DFT-HSE06 run on monoclinic Ag12Cd5AlSn5MoTe12Se12 (C2) finished: calculated band gap = 0.59 eV